Computed values

Calculations on an O vacancy with added N near the interface of amorphous Al2O3 on amorphous InGaZn4O7 (2.2 Å into the amorphous InGaZn4O7 from interface 1) with HSE06 hybrid DFT (remark: one site in one model) yield a net spin moment (charge state +3) of 2 μB, a length of the N atom's shortest bond, to O (charge state +3) of 1.222 Å, an intrinsic atomic orbital (IAO) charge of the N atom (charge state +3) of -0.42 e and a largest Hirshfeld spin of one atom, on N (charge state +3) of 0.92 μB.
Calculations on the gas-phase ion-pair formation e⁻ + C2F5COF → C2F5⁺ + FCO⁻ (much stretched) + e⁻ (parent molecule: pentafluoropropionyl fluoride) with ωB97M-V//ωB97X-D3(BJ) (remark: not checked against measurements) yield a thermochemical threshold energy at 0 K of 10.50 eV.
Calculations on the reaction MoCl5 → MoCl4* + Cl* at a full inhibitor layer of p-toluidine (bound by toluidine → C7H8N* + ½ H2; 2.0 per nm²), less one molecule per cell, on clean (110) facet of Mo (1.54 nm² supercell, gas pressure 10 Pa) with transition-state theory on optB88-vdW//r²SCAN+rVV10 (remark: not checked against measurements; an upper limit; with estimated vibrations) yield a log10 of the reaction probability per collision (400 °C) of 0.0.
With LAK on r²SCAN geometries, we obtain for an O atom (bonded to 4 Ga at 1.89 to 2.12 Å) in amorphous Ga-Zn mixed oxide with a molar Ga-to-Zn ratio of 5:1 (pristine, quenched model 2) (remark: such values missed their lab check; a learned potential made the glass) a quadrupole coupling C_Q of ¹⁷O of 2.09 MHz.
Calculations on Fe at the Ga position in alpha-gallium mononitride (charge -1, spin 2, about Cs symmetry, nucleus: Ga with 4 N at 1.90 to 1.96 Å, 3.18 Å from the atom with the most spin, mean of 2 alike) with r²SCAN on HSE06 geometries yield a quadrupole coupling eQVzz/h of ⁶⁹Ga of -12.3 MHz and a net spin on the atom (in its Voronoi cell) of 0.007 electrons.
With ωB97M-V//ωB97X-D3(BJ), we obtain for the reaction RhH(PF3)2⁺(g) → RhH(PF3)(g) + PF3⁺(g) (remark: not checked against measurements) a dissociation energy at 0 K of 4.93 eV.
With rev-vdW-DF2, we obtain for substitutional Pt at the Ta site 3.3 Å below the Si-terminated TaSi2(10-12) surface a height of Pt above the clean surface's top atoms of -3.51 Å, a displacement of Pt from the lattice site of 0.22 Å, a distance from Pt to the nearest Si of 2.49 Å, a Bader charge of Pt of -1.16 e and a largest displacement of a host atom of 0.29 Å.
Calculations on a N interstitial in monoclinic hafnium(IV) oxide [P2_1/c] (charge +2, spin 1/2, about C1 symmetry, nucleus: Hf with 7 O at 2.02 to 2.24 Å and 1 N at 2.59 Å, 2.59 Å from the atom with the most spin) with HSE06 hybrid DFT (remark: the isotropic part lacks core polarization) yield an isotropic ¹⁷⁷Hf hyperfine coupling a of 11.3 MHz and an axial ¹⁷⁷Hf hyperfine coupling b (A∥ = a + 2b) of 0.84 MHz.
With DFT (PBEsol), we obtain for wurtzite AlN with Gd on 8.33% of the cation sites (stress-free, one quasi-random Al44Gd4N48 cell, uniform polarization reversal through the layered hexagonal structure) (remark: the same calculation in r2SCAN+rVV10 missed its lab check; real films switch at far lower fields) an intrinsic coercive field from the path's steepest slope (forward) of 25.6 MV/cm and an intrinsic coercive field from the path's steepest slope (backward) of 25.6 MV/cm.
Calculations on N vacancy close to the GaN(0001)/Al2O3 interface (0.9 Å into the GaN from interface 2, the N face, (000-1), of GaN against Al2O3, at a site bonded to 1 Al + 3 Ga, Fermi level at the VBM of GaN, against N2 molecules) with HISS (remark: one site in one model; not converged with the cell's size; not checked against measurements) yield a formation energy (charge +3) of -2.29 eV.
With optB88-vdW on rev-vdW-DF2 geometries, we obtain for an ordered monolayer of the phosphonic acid C12H24F3O3P (R-PO(OH)2 → RPO3H* + H*, R = 12,12,12-trifluorododecyl, H* on a surface anion) on clean Cu2O(111) surface (remark: not checked against measurements; a non-stoichiometric surface may be more stable; a small difference, which magnifies errors; at one density or more, includes a rearrangement of the surface; at one density or more, a proton has passed between the heads, so the equation gives their average form) a reaction energy per added molecule (on going from 2.15 to 3.23 per nm², negative if favourable) of -3.7 eV.
With DFT (PBEsol), we obtain for S at the asymmetric 61.9° grain boundary (1 -5 5)/(-7 -1 1) (Σ17) in fluorite CoSi2 (lowest arrangement found, 3.96 solute atoms per nm²) (remark: not checked against measurements; the solute changed the boundary's structure) a segregation energy from its most stable site in bulk CoSi2 (negative if bound) (mean per solute atom) of -3.09 eV.
With rev-vdW-DF2//r²SCAN+rVV10, we obtain for the reaction MoCl5 → MoCl4* + Cl* at a full inhibitor layer of 3-hexyne (bound by hexyne → C6H9* + ½ H2; 2.7 per nm²), less one molecule per cell, on bare Cu(111) (1.48 nm² cell) (remark: not checked against measurements; an unconfirmed saddle; the inhibitors move aside, over an unknown barrier) a transition-state energy (relative to the separated reactants) of -2.41 eV, an activation barrier (from the adsorbed state) of 0.17 eV and a shift of the transition-state energy by the inhibitor (inhibited less uninhibited surface, each at its best site) of -0.02 eV.
Calculations on pristine (110) surface of Os2Al3-type Ru2Al3 (1×1 surface unit cell) with LAK + Boltzmann transport (remark: the same calculation in r2SCAN missed its lab check on pure metals) yield a diffuseness 1 - p of electron scattering (share of drift momentum lost, 0 if specular) of 0.418, an added resistivity times thickness per surface of a thick film (averaged over current directions) of 21.42 μΩ cm nm, an added resistivity times thickness per surface of a thick film (current along [1-10]) of 14.17 μΩ cm nm, an added resistivity times thickness per surface of a thick film (current along [001]) of 28.68 μΩ cm nm, a diffuseness 1 - p of electron scattering (share of drift momentum lost, 0 if specular) (before relaxation) of 0.423 and an added resistivity times thickness per surface of a thick film (if it were fully diffuse) of 51.29 μΩ cm nm.
With B2GP-PLYP-D3(BJ)//ωB97X-D3(BJ), we obtain for the gas-phase ion-pair formation e⁻ + Ru(dmae)2 → Ru(dmae)⁺ + dmae⁻ + e⁻ (dmae: 2-dimethylaminoethoxo) (remark: not checked against measurements; a ground state's spin is unsure) a thermochemical threshold energy at 0 K of 9.17 eV.
With r²SCAN+rVV10, we obtain for the etch step (*Ge)(*GeH)2GeH + H2O(g) → (*Ge)(*GeH)GeH(OH) + *GeH2 (H2O breaking the Ge-Ge chain bond) on H-terminated Ge(110) (one H per surface Ge atom) (supercell cross-section 1.36 nm²) a length of the new Ge-O bond in the product of 1.81 Å and a length of the new Ge-H bond in the product of 1.53 Å.
With PBEsol on rescaled r²SCAN geometries, we obtain for a freestanding 1.17 nm (010) film of nickel monosilicide (NiSi) [Pnma] (7 atomic planes, ordered array of 3.5 N adatoms per nm² on the upper surface, at 300 K, current flow in the [100] direction) (remark: not checked against measurements) a ballistic conductance per width of 6.79 G₀/nm, a ballistic conductance per cross-sectional area of 0.451 ×10¹⁵ S/m², a ratio to the bulk's ballistic conductance per area of 0.690, a ratio to the bulk's conductivity (at the same constant relaxation time) of 0.440 and a ratio to the clean film's ballistic conductance (along the same crystal direction) of 0.752.
Calculations on a Zr monovacancy in monoclinic zirconium(IV) oxide (net magnetization 0 μB (q = -2), 1 μB (q = -3), metastable geometry for q = -3) with HSE06 hybrid DFT (remark: one charge is never the lowest (negative U); the carrier changes its orbital on the way; one vibration describes it poorly; the host also self-traps holes; such barriers missed their lab check, and real ones can be far lower) yield a classical capture barrier from the configuration-coordinate curves (hole capture at charge -3) of 0.45 eV.
Calculations on a F interstitial complexed with a F interstitial in indium gallium zinc oxide (InGaZnO4) [P2/m] (cations ordered, energetically most favourable configuration at each charge) with HSE06 hybrid DFT (remark: not checked against measurements) yield a change in formation energy at a hydrostatic volume change of -1.5% (charge -2, Fermi level at the valence band top) of 217 meV, a change in formation energy at a hydrostatic volume change of +1.5% (charge -2, Fermi level at the valence band top) of -227 meV, a change in formation energy at -2% biaxial strain in the (001) plane (charge -2, Fermi level at the valence band top) of 890 meV, a change in formation energy at +2% biaxial strain in the (001) plane (charge -2, Fermi level at the valence band top) of -875 meV, a change in formation energy at -1% strain under uniaxial stress along [100] (charge -2, Fermi level at the valence band top) of 101 meV and a change in formation energy at +1% strain under uniaxial stress along [100] (charge -2, Fermi level at the valence band top) of -95 meV.
With rev-vdW-DF2, we obtain for CH3OH adsorbed on the Si-terminated NiSi2(111) surface (remark: this method missed its lab check on binding energies) a harmonic free energy of adsorption at 10 Pa (200 °C) of 0.70 eV, a harmonic free energy of adsorption at 10 Pa (300 °C) of 0.93 eV and a harmonic free energy of adsorption at 10 Pa (400 °C) of 1.16 eV.
With r²SCAN+rVV10, we obtain for the reaction [C2H3O2]* + Ru(tmm)(CO)3 → [C2H3O2]Ru(tmm)(CO)2* + CO (Ru(tmm)(CO)3 = tricarbonyl(trimethylenemethane)ruthenium) at a full inhibitor layer of acetic acid (bound by AcOH → C2H3O2* + ½ H2; 7.6 per nm²), less one molecule per cell, on clean (0001) facet of Ru (simulation cell cross-section 1.57 nm²) (remark: not checked against measurements; an unconfirmed saddle) a transition-state energy (relative to the separated reactants) of 1.98 eV and an activation barrier (from the adsorbed state) of 2.45 eV.
With r²SCAN on HSE06 geometries, we obtain for interstitial N in wurtzite AlN [P63mc] (charge +1, spin 1, about Cs symmetry, nucleus: Al with 4 N at 1.85 to 1.92 Å, 1.92 Å from the atom with the most spin) a quadrupole coupling eQVzz/h of ²⁷Al of 14.2 MHz and a net spin on the atom (in its Voronoi cell) of 0.034 electrons.
With r²SCAN+rVV10, we obtain for the reaction O-H* + Hf(MeCp)2Me(OMe) → O-Hf(MeCp)2Me* + MeOH (Hf(MeCp)2Me(OMe) = methoxo(methyl)bis(methylcyclopentadienyl)hafnium) at a full inhibitor layer of (dimethylamino)trimethylsilane (bound by SiMe3(NMe2) + H* → SiC3H9* + C2H7N; 2.8 per nm²), less one molecule per cell, on a-SiO2 slab with 4.1 surface OH per nm² (simulation cell cross-section 1.45 nm²) (remark: not checked against measurements; one patch of a glass that a learned potential made; the separated products may be too high; the slab has a lower form) a reaction energy (from the separated reactants to the separated products) of 0.29 eV.
With HSE06-D3(BJ)//r²SCAN+rVV10, we obtain for the reaction Si-H* + Si2Cl6 → Si-Cl* + SiH(SiCl3)Cl2 (ligand's swap with surface hydrogen; SiCl3 = trichlorosilyl) on H/Si(100)-(2×1) with one H at each end of every dimer (slab area 1.18 nm² per cell) (remark: its k-points omit Γ, so the gap may be too wide) a lowest unoccupied level of the slab (after the step, with any gaseous product gone, relative to vacuum) of -3.62 eV.
With r²SCAN + spin-orbit coupling + Boltzmann transport with a constant mean free path, we obtain for α-NbPd3 (r2SCAN-relaxed structure) (remark: the same calculation in r2SCAN missed its lab check) an ordinary weak-field Hall coefficient at 295 K (negative if electron-like) (field along a) of 0.572 ×10⁻¹⁰ m³/C, an ordinary weak-field Hall coefficient at 295 K (negative if electron-like) (field along c) of 0.095 ×10⁻¹⁰ m³/C and an ordinary weak-field Hall coefficient at 295 K (negative if electron-like) (averaged over directions) of 0.413 ×10⁻¹⁰ m³/C.
With LAK on r²SCAN geometries, we obtain for a Ga atom (bonded to 5 O; 3.94 Å from the defect) at an O vacancy holding one H (charge -1; as H on metal; the missing O was bonded to 1 In and 3 Ga; nearest metals In at 2.0 Å, Ga at 2.1 Å, Ga at 2.2 Å, Ga at 2.4 Å and Ga at 3.2 Å) in amorphous In-Ga mixed oxide with a molar In-to-Ga ratio of 1:2 (remark: such values missed their lab check; a learned potential made the glass; metals trap two of the electrons, and in HSE06 such forms are almost never as stable as charge +1) a quadrupole coupling C_Q of ⁷¹Ga of 18.5 MHz.
With B2GP-PLYP-D3(BJ)//ωB97X-D3(BJ), we obtain for the dissociative (e,2e) ionization of gas-phase Al(NCO) to NCO⁺ and neutral Al (remark: not checked against measurements) a thermochemical threshold energy at 0 K of 17.09 eV.
With r²SCAN+rVV10, we obtain for the etch step NF3(g) → 3 F (each on 1 Ti) + N (on 2 Si and 1 Ti) (NF3 breaking its N-F bond) on bare C54-TiSi2(001) (1.57 nm^2 surface supercell) (remark: other bonds change too; the surface is metastable, as it has a lower form) a zero-point correction to the reaction energy (from the separated reactants to the product) of -0.03 eV.
Calculations on an O vacancy near the interface of monoclinic HfO2 with its (001) face on amorphous SiO2 (d = 5.9 Å from interface 1 into the monoclinic HfO2 layer, site with 3 Hf nearest neighbours) with HSE06 hybrid DFT (remark: one site in one model) yield a net spin moment (charge state +1) of 1 μB, a shortest distance across the vacancy, Hf-Hf (charge state +1) of 3.41 Å and a largest Hirshfeld spin of one atom, on Hf (charge state +1) of 0.30 μB.
With B2GP-PLYP-D3(BJ)//ωB97X-D3(BJ), we obtain for the gas-phase dissociation P(NMe2)3 → P(NMe2)2 + NMe2 (remark: not checked against measurements) a bond dissociation energy at 0 K of 2.91 eV.
Calculations on C at the O position in magnesium monoxide (MgO) [Fm-3m] (charge state 0, 2 unpaired spins) with r2SCAN meta-GGA yield a distance from C to Mg (the 6 nearest Mg) of 2.17 Å and a stretching force constant between C and Mg (the 6 nearest Mg) of 4.4 eV/Å².
With transition-state theory on rev-vdW-DF2//r²SCAN+rVV10, we obtain for the reaction SiH2* → Si* + H2(g) (elimination from an adsorbed fragment; the group's H leaves with one of its own H atoms) bridging the two atoms of one dimer (Ge and Ge) on otherwise clean Si(001)-2×1, with its top layer of Ge (2.36 nm² cell) (remark: not checked against measurements; a higher saddle may lie on the way) a log10 of the rate constant of crossing the barrier in s⁻¹ (400 °C) of 1.1, a log10 of the rate constant of crossing the barrier in s⁻¹ (600 °C) of 3.8, a log10 of the rate constant of crossing the barrier in s⁻¹ (800 °C) of 5.6 and a log10 of the rate constant of crossing the barrier in s⁻¹ (1000 °C) of 6.7.